Calculated properties

With DFT-PBE, we obtain for Li2VSe2 (Fmm2) a magnetic moment of 0.59 μB per atom.

With DFT-PBEsol, we obtain for Fe2Pt3PdNi2 (Pmm2) a magnetic moment of 1.17 μB per atom.

With DFT-PBE, we obtain for intermetallic Mn2CuCoSn2 (P-6m2, hexagonal) a magnetic moment of 1.19 μB per atom.

With DFT-PBEsol, we obtain for Mn2SbAs (P-3m1) (4 + 4 superlattice) a magnetic moment of 1.31 μB per atom.

Calculations on ZnAgMn6CN (P4/mmm, tetragonal) (superlattice with 2/2 periodicity) with DFT-PBEsol yield a magnetic moment of 1.10 μB per atom.

Calculations on intermetallic MnFePtNi (P4mm, tetragonal) with DFT-PBEsol yield a magnetic moment of 1.81 μB per atom.

Calculations on a 2D sheet of VAsBr (bilayer, parallel stacking, As above a hollow site) with PBE+D3(BJ) yield a magnetic moment of 0.24 μB per atom.

Calculations on RuFe2 (Fmmm) with DFT-PBE yield a magnetic moment of 1.88 μB per atom.

Calculations on a 2D sheet of Ce2TeI2 (bilayer, 0° twist, I atop I) with PBE+D3(BJ) yield a magnetic moment of 0.47 μB per atom.

Calculations on intermetallic MoRu2Co (P-6m2, hexagonal) with DFT (LDA) yield a magnetic moment of 0.24 μB per atom.

Calculations on Mo2Ti2CN3 (P3m1, trigonal) with DFT-PBEsol (remark: doubtful) yield a magnetic moment of 0.09 μB per atom.

Calculations on a 2D sheet of manganese sulfide (MnS2) (bilayer, 0° twist, S atop S) with DFT (r2SCAN) yield a magnetic moment of 1.00 μB per atom.